When the etch step (*NH)2(*O)SiF + HF(g) → (*NH)2SiF2 + *OH (HF breaking the Si-O back bond; NH in place of two of the site's O neighbours) on α-cristobalite SiO2(101) with 4.9 single silanols per nm² (1.63 nm² cell) is calculated with r²SCAN+rVV10 (remark: not checked against measurements), the pre-reaction adsorption energy (negative = favorable) is -0.69 eV, the energy change on forming the product from the separated reactants is -0.17 eV and the product energy relative to the separated reactants at the best site found is -0.24 eV.
When the reaction Ge2H6(g) → Ge2H5* + H* (dissociative adsorption) at two bonded surface atoms (bare Si and bare Si) on H-terminated Si(110) except at the reaction site (surface supercell of 1.25 nm²) is calculated with r²SCAN+rVV10 (remark: not checked against measurements), the adsorption energy prior to reaction, negative for binding is -0.54 eV and the energy of the product at the best site found, relative to the separated reactants is -2.65 eV.